Simulation summary

r²SCAN+rVV10 with HSE06 band edges predicts that monolayer SnO on TiTe2 (remark: this method failed a lab check: a barrier's change between two contacts, against spectra) has an electron barrier of 2.613 eV and a hole barrier of 1.375 eV.
r²SCAN+rVV10 with HSE06 band edges predicts that a tungsten(110) coating on β-gallia-type gallium oxide (010) (remark: the interface didn't stay intact) has an electron barrier of 0.29 eV. Experiment gives W on Ga2O3 (β) a Schottky barrier for electrons of 0.91 eV (n-type, doping 5-8E18 per cm3, e-beam evaporated contact, ideality factor 1.40, I-V).
r²SCAN+rVV10 with HSE06 band edges predicts that tantalum nitride (101̄0) (P6̄m2) on lanthanum copper oxysulfide (001) (P4/nmm) (remark: this method failed a lab check: a barrier's change between two metals on one substrate) has an electron barrier of 2.37 eV and a hole barrier of 0.48 eV.
r²SCAN+rVV10 with HSE06 band edges gives a Nb₂CS₂ contact to monolayer germanium monosulfide (remark: this method failed a lab check: a barrier's change between two contacts, against spectra) an electron barrier of 2.129 eV and a hole barrier of 0.271 eV.
r²SCAN+rVV10 with HSE06 band edges gives R32 Ni3Se2(10-11) on I4/mmm Ba4As2O(001) (remark: this method failed a lab check: a barrier's change between two metals on one substrate) an electron barrier of 1.14 eV and a hole barrier of -0.01 eV.
r²SCAN+rVV10 with HSE06 band edges predicts that Ni₃Sn₄(001) (C2/m) on tetraindium triselenide (010) (Pnnm) (remark: this method failed a lab check: a barrier's change between two metals on one substrate) has an electron barrier of 0.52 eV and a hole barrier of 0.11 eV.
r²SCAN with HSE06 band edges predicts that gallium nitride (0001) covered by Zr₆FeAl₂ (remark: this method failed its lab check) has an electron barrier of 0.99 eV and a hole barrier of 2.16 eV.
r²SCAN with HSE06 band edges predicts that germanium(111) covered by niobium-germanium has an electron barrier of 0.25 eV and a hole barrier of 0.40 eV.